First-principles data

We ran r²SCAN+rVV10 on C$_{24}$H$_{20}$Cl$_{2}$CuN$_{4}$O$_{4}$ [P$\bar{1}$] and found that its magnetisation is 0.022 T.
When MgV5O10 [P1] is calculated with r²SCAN+U, the magnetisation is 0.46 T.
We ran r2SCAN on Ce4 Ni1 O1 S6 [P6$_{3}$mc] and found that its magnetisation is 0.093 T and its spin polarisation at Fermi level is 100 %.
When K3SrPu2O9 [Cm] is calculated with r2SCAN, the magnetisation is 0.048 T.
When Ca$_{5}$Zn$_{2}$Sb (calcium zinc antimonide) [I4/mcm] is calculated with r2SCAN, the magnetisation is 0.078 T and the spin polarisation at Fermi level is 32 %.
We ran r2SCAN on CePa$_{2}$Pu$_{3}$N$_{6}$ (cerium protactinium plutonium nitride) [C2/m] and found that its magnetisation is 0.96 T and its spin polarisation at Fermi level is -28 %.
When SrPaF$_{6}$ (strontium protactinium fluoride) [Fm$\bar{3}$m] is calculated with r2SCAN, the magnetisation is 0.059 T.
We ran r²SCAN+rVV10 on Rb$_{2}$GdCl$_{5}$ (rubidium gadolinium chloride) [Pnma] and found that its magnetisation is 0.36 T.